Calculations on an O atom (neighbours Zn at 1.99 Å (which has 4 O), In at 2.09 Å (5 O), In at 2.18 Å (6 O)) in amorphous In-Zn oxide (In:Zn = 1:2) (defect-free, quenched sample 1, 1 eV broadening, energy scale calibrated to ZnO's measured peak) with r²SCAN with a full core hole (remark: not checked against measurements; a learned potential made the glass) yield an O K-edge XAS peak cross-section (1st of 2 peaks) of 0.93 Mb and a maximum cross-section σ_max of O K-edge absorption peak 2 of 2 of 0.80 Mb.
Calculations on aqueous Si-N bond scission in Si(NH2)2(OH)-N(SiH3)2 (a cluster representing silicon nitride) by H3PO4 in the presence of H3O⁺ (associative route in 1 M pre-associated etchant with 3 extra explicit solvent waters, an alternative to the lowest-lying route located) with r²SCAN-D4/SMD//B3LYP-D4 (remark: this method missed its lab check; ωB97M-V's Si-N barriers are far below those from measured etch rates) yield a Gibbs free energy barrier at 25 °C (largest rise from the reactants or any preceding minimum) of 35.3 kJ mol⁻¹.
Calculations on the Al_Hf-In_Hf associate in monoclinic HfO2 in P21/c (in the q = -2 charge state) with r2SCAN meta-GGA yield a Bader partial charge q on one oxygen atom lying 0.8 Å from the defect center of -1.41 e, a Bader partial charge q on one oxygen atom lying 2.2 Å from the defect center of -1.38 e, a Bader partial charge q on one oxygen atom lying 2.3 Å from the defect center of -1.40 e, a Bader partial charge q on one oxygen atom lying 2.4 Å from the defect center of -1.33 e, a Bader partial charge q on one hafnium atom lying 2.8 Å from the defect center of 2.63 e and a Bader partial charge q on one hafnium atom lying 3.0 Å from the defect center of 2.64 e.
With r²SCAN+rVV10, we obtain for initially bare rutile GeO2(110), after adsorbing 8.4 HBr per nm² (1.07 nm² cell) (remark: a rebuilt layer, which a real surface needn't reach; sensitive to the slab's thickness) a mean net atomic charge (Bader) before modification, surface O that gains 1 added H neighbours of -1.26 e, a mean QTAIM (Bader) atomic charge of surface O in the modified surface, 1 added H attached of -1.26 e, a mean interatomic distance, prior to modification, along the O–Ge back bonds that stay intact, for surface O binding 1 added H of 1.883 angstrom and a mean bond distance from surface O carrying 1 added H to its back-bonded Ge neighbors, intact bonds, after modification of 1.942 angstrom.
With harmonic transition-state theory on r²SCAN+rVV10//rev-vdW-DF2, we obtain for breakdown of Co(CO)2(NO) already adsorbed on cobalt (0001) into Co(CO)2* and NO* (remark: the same calculation in rev-vdW-DF2 missed its lab check on barriers) a 300 °C reverse rate constant per site at unit coverages, log10(k/s⁻¹) of 13.1.
Calculations on W substituted for a single top-layer N atom at the (100) face of TiN (W displaced from the lattice site after relaxation) with rev-vdW-DF2 yield a z(W) − z(top atoms of clean surface) of 1.12 angstrom, an off-centre displacement of the tungsten atom of 1.12 angstrom, a d_min(W–Ti) of 2.50 angstrom, an atoms-in-molecules (AIM) charge of tungsten of -0.99 e and a maximal displacement magnitude among host atoms of 0.08 angstrom.
Calculations on polar orthorhombic (Pca21) Hf0.5Zr0.5O2 with Na on 6.25% of the cation sites and compensating vacancies on 4.69% of the O sites (stress-free, one quasi-random Hf15Zr15Na2O61 cell) with r2SCAN meta-GGA (remark: not checked against measurements) yield a mean electronic dielectric constant of 4.68.
With LAK with a full core hole on r²SCAN geometries, we obtain for an O atom (neighbours Ga at 1.88 Å (which has 3 O), In at 2.07 Å (5 O), In at 2.10 Å (6 O); 2.94 Å from the defect) at an O vacancy (charge 0; the missing O was bonded to 2 In, 1 Ga and 1 Zn; nearest metals Ga at 1.4 Å, In at 2.0 Å, In at 2.2 Å, Zn at 2.6 Å and Ga at 3.2 Å) in amorphous In-Ga-Zn oxide (In:Ga:Zn = 3:1:1) (1 eV broadening, energy scale calibrated to ZnO's measured peak) (remark: not checked against measurements; a learned potential made the glass; it may ionize in a larger cell) an O K-edge XAS peak cross-section (1st of 2 peaks) of 0.82 Mb and a maximum cross-section σ_max of O K-edge absorption peak 2 of 2 of 0.90 Mb.
Calculations on the gas-phase abstraction Cu(iPr-amd) + O → Cu(CH3CH(CH3)NC(CH3)NC(CH3)CH3) + OH (iPr-amd: N,N'-diisopropylacetamidinate) with ωB97X-D3(BJ) yield a Hirshfeld charge of Cu in the first product of 0.34 e, an O–H internuclear separation for the new bond in the second-listed product of 0.98 angstrom, a Mayer's bond order for the new oxygen-hydrogen bond in the second-listed product of 0.99 and a Hirshfeld charge on O in the second product of -0.17 e.
Calculations on the H_i-H_i associate in ZnSe (charge 0, D2d symmetry, local vibrational mode: the 3rd highest of 3, mainly a rattling of the whole H2 molecule) with PBEsol at r²SCAN's lattice yield a vibrational wavenumber in the harmonic approximation using a cell with 64 sites and a single k point of 578 cm-1.
Calculations on one impact of a neutral 5 eV H atom on W(110) without adsorbates (0° off-normal, 0 K slab, initial line of flight 0.87 Å from W in the top layer and 0.84 Å from W at z = 2.1 Å, depth z positive into the slab from the outermost host atom) with r²SCAN molecular dynamics (remark: one trajectory, not a mean; leaves out the loss to the electrons, which may be larger) yield a depth of the impinging particle after 0.3 fs of simulation time of -2.71 angstrom, a depth of the impinging particle after 2.1 fs of simulation time of -2.08 angstrom, a depth of the impinging particle after 3.8 fs of simulation time of -1.44 angstrom, a depth of the impinging particle after 5.7 fs of simulation time of -0.83 angstrom, a depth of the impinging particle after 6 fs of simulation time of -0.76 angstrom and a depth of the impinging particle after 7.8 fs of simulation time of -0.53 angstrom.
Calculations on the reaction 1/2 N2(g) → N(surface) on initially bare CoSi2(111), ending in a Si-Co-Si trilayer, after adsorbing 12.8 N per nm² (1.10 nm² cell) with RPBE//r²SCAN+rVV10 (remark: not checked against measurements; a rebuilt layer, which a real surface needn't reach) yield an integral reaction energy at this coverage, averaged from zero coverage of -0.78 eV and an incremental reaction energy, averaged from 8.2 per nm² up to this coverage of -1.30 eV.